First-principles data

[HSEsol] Hf3ZrCN2 [No. 160], Cl-on-N substitution (Cl_N) (next to 6 Hf), sublattice concentration 1/8: electronic DOS in a window of about ±0.4 eV centered on the Fermi energy = 0.337 states/eV per atom
[r2SCAN+D3(BJ)-ATM] KAgCl3 [No. 15], neutral Ag vacancy defect (Vac_Ag), supercell of 30 atoms (remark: doubtful): net spin magnetization integrated over the cell = 1 Bohr magnetons, maximum atom-resolved spin moment = 0.163 Bohr magnetons
[GGA-PBEsol] Co5Ga6 [No. 12]: electronic DOS in a window of about ±0.4 eV centered on the Fermi energy = 0.526 states/eV per atom
[optB88-vdW] CaLaRh4In2 [No. 187], (11-20) surface, film 11.3 angstroms in thickness (remark: doubtful: it includes the strain energy of another functional's geometry): surface energy γ = 1.27 J/m²
[HISS] blue gold (AuIn2), Sb-on-In substitution (Sb_In), sublattice concentration 1/16: electronic DOS in a window of about ±0.4 eV centered on the Fermi energy = 0.279 states/eV per atom
[r²SCAN] Zn2Sn2BiAsSb2 [No. 1]: atomic volume = 30.6 Å^3/atom
[r²SCAN] Ta5MoN6 [No. 157], P-on-N substitution (P_N) (next to 5 Ta), sublattice concentration 1/18: unit-cell parameter a = 5.254 Å, lattice parameter c = 5.832 Å, ⟨d⟩ from the doped site to its 5 NNs = 2.332 Å, ΔV_atom/V_atom = 3.019 %
[vdW-DF-cx] Rb2LiCrBr6 [No. 164], Ba-on-Rb substitution (Ba_Rb), sublattice concentration 1/6: net spin magnetization integrated over the cell = 10 Bohr magnetons, maximum atom-resolved spin moment = 3.179 Bohr magnetons
[PBEsol+DMFT] PtPdSe4 [C2/m]: highest long-lived on-site d-electron moment in the paramagnetic (PM) phase = 0.057 Bohr magnetons, instantaneous d-shell moment (maximum over sites) = 0.953 Bohr magnetons, m*/m_band = 1.028
[GGA-PBEsol] GeSi3C [R-3m], neutral C-on-Ge antisite, 40-atom cell, from the pure elements: formation enthalpy = 3.95 eV
[LAK] silicon dichloride [No. 62], neutral antisite Si on the Cl sublattice (Si_Cl) (site 1 of 2), supercell of 24 atoms: net spin magnetization integrated over the cell = 1 Bohr magnetons, maximum atom-resolved spin moment = 0.272 Bohr magnetons
[HSE] LaRuFeP2 [No. 119], (100) surface, film 9.8 angstroms in thickness: electronic DOS in a window of about ±0.2 eV centered on the Fermi energy = 0.381 states/eV per atom